Q: What does r2SCAN molecular dynamics give for the recoil ejection of Si from the surface of clean Si(100) surface with the p(2×2) buckled-dimer reconstruction (kick along the outward normal to the Si atom, which has 4 Si-Si bonds to the surface and lies 1.46 Å below the highest atom, 1.18 nm² cell at 0 K, one trajectory after a recoil of 10.49 eV)?
A: The local magnetic moment in the atomic spheres of the Si at 58.78 fs is 0.18 μ_B, the local magnetic moment in the atomic spheres of the Si at 72.53 fs is 0.42 μ_B, the local magnetic moment in the atomic spheres of the Si at 89.35 fs is 0.50 μ_B and the local magnetic moment in the atomic spheres of the Si at 109.74 fs is 0.55 μ_B.

Q: What does r2SCAN molecular dynamics give for the recoil ejection of Si from the surface of Si₀.₅Ge₀.₅(100)-p(2×2) (clean, buckled dimers) (kick 25° from the outward normal at a random open azimuth to the Si atom, which has 3 Si-Ge bonds to the surface and lies 0.88 Å below the highest atom, 1.22 nm² cell at 0 K, one trajectory after a recoil of 6.818 eV)?
A: The local magnetic moment in the atomic spheres of the Si at 9.34 fs is 0.00 μ_B, the local magnetic moment in the atomic spheres of the Si at 18.02 fs is 0.22 μ_B, the local magnetic moment in the atomic spheres of the Si at 27.41 fs is 0.07 μ_B, the local magnetic moment in the atomic spheres of the Si at 37.96 fs is 0.15 μ_B, the local magnetic moment in the atomic spheres of the Si at 50.81 fs is 0.37 μ_B and the local magnetic moment in the atomic spheres of the Si at 69.84 fs is 0.50 μ_B.